DFT-HSE06 predicts that an Os_Zr center in baddeleyite (zirconia) (charge +2, spin 1, about C1 symmetry, nucleus: O with 1 Os at 2.01 Å and 3 Zr at 2.21 to 2.35 Å, 2.01 Å from the atom with the most spin) has a ¹⁷O A-tensor eigenvalue of smallest magnitude of -2.95 MHz, a ¹⁷O principal hyperfine coupling constant (middle by magnitude) of 4.74 MHz, a principal component of A(¹⁷O) with the largest absolute value of -12.2 MHz and a core-polarisation term of the isotropic ¹⁷O HFCC of 3.66 MHz.